DFT results

formula  symmetry  system  method  remark  result
ordered Sn₀.₃₇₅Ge₀.₄₃₇₅Si₀.₁₈₇₅  No. 6  neutral point defect Siᵢ, 32-atom supercell, referenced to the pure elements  GGA-PBEsol  -  defect formation energy 1.32 eV
Pt5SnP  P4/mmm  neutral Pt vacancy (11-fold site), 28-atom cell, from the pure elements  r²SCAN+SOC  doubtful: it includes the strain energy of another functional's geometry  defect formation energy 0.42 eV
Ra₂AsI (112̄0)  No. 166  7.4 Å slab  HISS  -  theoretical E_gap 0.84 eV
La₄PdSeSO  No. 2  -  GGA-PBEsol  -  ρ 6.906 g/cm³; mean NN distance 2.771 Å; a-axis length 8.028 Å; cell length b 8.120 Å; c-axis length 8.140 Å; average bond length from S to its 6 closest atoms 2.835 Å
Ir₂ZnAl (110)  No. 225  10.6 Å slab  r²SCAN-L  doubtful  electronic DOS in a window of about ±0.2 eV centered on the Fermi energy 0.468 states/eV per atom
NaLi₂MoO₃F₃  No. 146  -  GGA-PBEsol  -  εs 8.3
ScCuIn  P-62m  (10-10) surface, 12.7 Å film  vdW-DF2  -  electronic DOS in a window of about ±0.2 eV centered on the Fermi energy 0.705 states/eV per atom
YRh₂B₂C (100)  No. 139  5.6 Å slab  r²SCAN+SOC  -  E_vac − EF 4.25 eV
Zr₆NbRh₅  No. 12  point defect Mn_Zr (next to 2 Nb and 6 Rh), sublattice concentration 1/12  r²SCAN  -  ΔE_sub 0.58 eV
MnRuCoGa  No. 216  point defect Ge_Ga, sublattice concentration 1/8  GGA-PBEsol  -  electronic DOS in a window of about ±0.4 eV centered on the Fermi energy 0.737 states/eV per atom; spin polarization near EF 75.55 %; total spin magnetic moment of the cell 25.52 Bohr magnetons; maximum local spin moment 2.890 Bohr magnetons
IrRh2In3  Cmmm  (010) surface, 6.6 Å film  r²SCAN  -  electronic DOS in a window of about ±0.2 eV centered on the Fermi energy 0.654 states/eV per atom
Heusler HfPd2Sn  Fm-3m  (110) surface, 11.5 Å film  r²SCAN  -  surface energy 1.39 J/m^2
TcCl3  C2/m  sheet, 1 layer  HSE06+D3(BJ)  doubtful  conduction band minimum below the vacuum level 5.58 eV
La₂Pt₃AuSi₄  No. 115  -  vdW-DF3-opt1  -  electronic DOS in a window of about ±0.4 eV centered on the Fermi energy 0.445 states/eV per atom
NbMoSe4  C2/m  sheet, 1 layer  rVV10  -  E_vac − EF 5.59 eV
Hf₂VN₃ (101̄0)  No. 164  10.8 Å slab  HSE12+SOC  doubtful  theoretical E_gap 0.24 eV
Ag2FeSnSe4  Pmn21  V substituting for Sn, 1 in 4  GGA-PBEsol  doubtful: it includes the strain energy of another functional's geometry  ΔE_sub 0.03 eV
LaTlI  -  neutral I-on-Tl antisite in a sheet, 24-atom cell, from the pure elements  r²SCAN+D3(BJ)-ATM  doubtful: it includes the strain energy of another functional's geometry  defect formation energy 0.62 eV
Ga₃AlP₃As  No. 25  neutral point defect Va_Ga (site 2 of 3), 32-atom supercell, referenced to the pure elements  SevenNet-0+D3(BJ) (machine-learned potential)  -  defect formation energy 2.86 eV
ordered Ga₀.₆Al₀.₄N  No. 44  point defect Cd_Ga (site 1 of 2), sublattice concentration 1/15  r²SCAN  -  a-axis length 3.149 Å; cell length b 15.84 Å; c-axis length 4.473 Å; average nearest-neighbor distance at the 4-coordinate dopant site 2.168 Å; relative change in mean atomic volume 1.535 %
Cu₄InGaAl₂S₈  No. 38  -  HLE16  -  optical absorption threshold at 10 per micron 3.086 eV; reflectivity at 589 nm 17.99 %; optical constant n at 589 nm 2.470; imaginary part of the refractive index at 589 nm 0.077; optical constant n at 193 nm 2.075; imaginary part of the refractive index at 193 nm 1.323
CaAu₂GaGe (100)  No. 129  4.3 Å slab  HSE  -  theoretical E_gap 0.00 eV
Au₂Cu₂SnSb (100)  No. 107  4.2 Å slab  r²SCAN+D3(BJ)-ATM+SOC  -  surface energy 0.90 J/m^2
Fe2P-type Pt₂Ge  No. 189  -  GGA-PBEsol  -  elastic stiffness constant C33 217.7 GPa; elastic stiffness constant C44 79.74 GPa; νH 0.406; polycrystalline P-wave velocity 3.945 km/s; transverse wave speed cT in a polycrystalline solid 1.570 km/s; elastic-constant Debye temperature TD 213.7 K